DFT results

Compound, System, Functional, Remark, "log10 of the uptake rate ratio, TiN(100) versus SiO2, 150 °C", "log10 of the uptake rate ratio, TiN(100) versus SiO2, 250 °C", "log10 of the uptake rate ratio, TiN(100) versus SiO2, 350 °C"
uncovered TiN(100) compared with amorphous SiO2 having an OH density of 4.1 nm⁻², "initial uptake of dicarbonyl(methylcyclopentadienyl)(nitrosyl)molybdenum with no inhibitor, precursor at 10 Pa", transition-state theory on r2SCAN+rVV10 (no better than guessing on published processes), "this method missed its lab check on sticking probabilities; first steps on ideal surfaces, not a film's selectivity; one patch of a glass that a learned potential made; the slab has a lower form; this approach missed its lab check on selectivity; uptake on TiN(100) may be too high", 13.4, 11.8, 10.7